Simulation summary

transition-state theory on HSE06-D3(BJ)//r2SCAN+rVV10 run on Cu2O(100) with 5.6 bridging OH per nm² (a model of copper's native oxide), reaction [C4H9S]* + Ru(tmm)(CO)3 → [C4H9S]Ru(tmm)(CO)2* + CO (Ru(tmm)(CO)3 = tricarbonyl(trimethylenemethane)ruthenium) at a full inhibitor layer of butanethiol (bound by BuSH + OH* → C4H9S* + H2O; 5.6 per nm²), 1.43 nm² cell, gas at 10 Pa (remark: not checked against measurements; from a constrained structure, not a true saddle; with estimated vibrations) finished: Arrhenius activation energy of the reaction from the adsorbed state (250 °C) = 6.28 eV, log10 of the rate constant of the reaction from the adsorbed state in s⁻¹ (250 °C) = -47.6, log10 of the reaction probability per collision (250 °C) = -62.7
PBEsol on r2SCAN+rVV10 geometries run on perovskite phase of KTaO3, stress-free, space group Pm-3m, pseudocubic axes a ≤ b ≤ c (remark: not checked against measurements) finished: mean Born effective charge of K along a = 1.15 e, mean Born effective charge of K along b = 1.15 e, mean Born effective charge of K along c = 1.15 e, mean Born effective charge of Ta along a = 8.75 e, mean Born effective charge of Ta along b = 8.75 e, mean Born effective charge of Ta along c = 8.75 e
optB88-vdW//rev-vdW-DF2 run on SiH2 on Ru(10-11) (remark: the same calculation in rev-vdW-DF2 missed its lab check; some starts fell apart, so it may be short-lived) finished: formation energy (against SiH4(g) and H2(g)) = -2.03 eV
r2SCAN+rVV10 run on free-standing HfO2 slab (parent phase: polar orthorhombic Pca21, orientation: (011), cation layers: 12), polar axis c, 1×2 cell, with 1 × (O²⁻ added on the positive face and O²⁻ taken off on the negative face) per 74 Å² cell (remark: not checked against measurements) finished: mean bond length of O bound to 2 cations (at the polarization's negative face) = 2.01 Å, mean Bader charge of O bound to 2 cations (at the polarization's negative face) = -1.27 e, mean bond length of O bound to 3 cations (at the polarization's negative face) = 2.11 Å, mean Bader charge of O bound to 3 cations (at the polarization's negative face) = -1.31 e
HSE06 on r2SCAN+rVV10 geometries run on 180° DW on (10-10) in wurtzite-type CuI, the zigzag inversion boundary IDB*, at -3% biaxial strain across the polar axis (remark: not checked against measurements; sensitive to the k-mesh; a lower form on the path isn't counted) finished: wall energy = 81.5 mJ/m²
PBEsol run on Si(001)-2×1 with all other surface sites capped by H, band of the antisymmetric Si-H stretch of SiH3 bonded to Ge (2 modes per cell) at the reacting site after the step SiH4(g) → SiH3* + H* (at the two atoms of one dimer (bare Si and bare Ge)), 2.4 nm² cell (remark: not checked against measurements; the product may have lower forms; rough, from few k-points) finished: infrared intensity (per cell, summed over both in-plane directions) = 160 km/mol
r2SCAN+rVV10//rev-vdW-DF2 run on decomposition of adsorbed cyclo[CH2CH2CHCHCH] to adsorbed cyclopentadiene and adsorbed H on Mo(321) (remark: not checked against measurements) finished: reaction energy (each species adsorbed separately) = -0.54 eV
ωB97M-V//ωB97X-D3(BJ) run on the gas-phase ion-pair formation e⁻ + InMe(OtBu) → InMe⁺ + OtBu⁻ + e⁻ (remark: not checked against measurements) finished: thermochemical threshold energy at 0 K = 7.56 eV
PW6B95-D3(BJ)//ωB97X-D3(BJ) run on gas-phase reaction MoOCl4 + SiH3OH → Mo(OSiH3)(OH)Cl4, second reactant: a molecular model of a lone silanol, in its smallest model; surface modeled: silica (remark: not checked against measurements) finished: reaction enthalpy at 298 K = 22.6 kJ/mol
scalar-relativistic CCSD(T) run on two-atom system of uncharged Tc and Cs in free space, lowest electronic state found, relative to the separate atoms (remark: not checked against measurements) finished: interaction energy (1.4 Å apart) = 52.59 eV, interaction energy (1.5 Å apart) = 34.71 eV, interaction energy (1.6 Å apart) = 22.70 eV, interaction energy (1.8 Å apart) = 9.215 eV, interaction energy (2 Å apart) = 3.636 eV, interaction energy (2.2 Å apart) = 1.512 eV
CCSD(T)//ωB97X-D3(BJ) run on gas-phase dissociative ionization e⁻ + MgH(OEt) → MgH⁺ + OEt + 2 e⁻ (remark: not checked against measurements; a structure keeps a stray imaginary mode) finished: thermochemical threshold energy at 0 K = 11.19 eV
scalar-relativistic r2SCAN run on two-atom system of uncharged S and Cl in free space, lowest electronic state found, positive if the Cl end is positive finished: dipole moment (1.6 Å apart) = 0.96 D, dipole moment (1.8 Å apart) = 0.54 D
LAK on r2SCAN geometries run on amorphous InGaZnO4 of low density (4.75 g/cm³), O atom (bonded to 1 In and 2 Ga; 2.84 Å from the defect) at interstitial H (charge -1; as H on metal; nearest metals Zn at 1.7 Å, In at 1.8 Å, Zn at 2.9 Å, In at 3.2 Å and Ga at 3.3 Å) (remark: such values missed their lab check; a learned potential made the glass; usually not the lowest form at this charge) finished: quadrupole coupling C_Q of ¹⁷O = 4.99 MHz
HSE06 on r2SCAN+rVV10 geometries run on layered hexagonal AlN co-doped with 33.3 cat% Mg and 16.7 cat% V, held flat, stress-free, one quasi-random Al24Mg16V8N48 cell (remark: not checked against measurements) finished: highest filled level relative to the wurtzite phase's (aligned at the anions) = -0.14 eV, lowest empty level relative to the wurtzite phase's (aligned at the anions) = -0.23 eV
r2SCAN+rVV10 run on enol-Hacac/Rh(111) (clean surface), coverage 1.01 per nm², intact (remark: this method missed its lab check) finished: adsorption energy (negative if bound) = -2.02 eV
r2SCAN+rVV10 run on t-HfO2 (101) slab in vacuum (P42/nmc, 6 cation layers), indexed on a 3.6 × 3.6 × 5.2 Å cell, bare, doped with 1 Ce for Hf per 45 Å² cell, dopants in the middle layers (remark: not checked against measurements) finished: mean effective coordination number of Ce = 7.8, mean bond length of Ce = 2.301 Å, mean Bader charge of Ce = 2.40 e, mean change in the bond vectors far from the dopants = 0.05 Å